Computed values

Within LDA, 2L-SnSe2 (antiparallel, AbC AcB → AbC BaC sliding) (under a vertical pressure of 1 GPa, sites lettered from the bottom, anions in capitals) (remark: not checked against measurements) is found to have a shear domain-wall energy per unit length in the FK model of 1.078 eV/nm, an E_DW (tensile wall, FK model) of 1.761 eV/nm and a tensile soliton width (Frenkel-Kontorova model) of 3.72 nm.

Within r2SCAN+rVV10, R-type 2L-WS2 in a sliding-induced stacking transition from AbA BcB to AbA CaC (at -2% biaxial strain, sites lettered from the bottom, anions in capitals) (remark: not checked against measurements) is found to have a shear domain-wall energy per unit length in the FK model of 0.989 eV/nm, an E_DW (tensile wall, FK model) of 1.580 eV/nm and a tensile soliton width (Frenkel-Kontorova model) of 7.81 nm.

a parallel-aligned BN homobilayer undergoing in-plane interlayer translation from Ab Bc to Ab Ca registry (under a vertical pressure of 4 GPa, sites lettered from the bottom, anions in capitals) was studied in rev-vdW-DF2 (remark: not checked against measurements; sensitive to the choice of valence shells), where its shear domain-wall energy per unit length in the FK model equals 1.029 eV/nm, its E_DW (tensile wall, FK model) equals 1.647 eV/nm and its tensile soliton width (Frenkel-Kontorova model) equals 7.59 nm.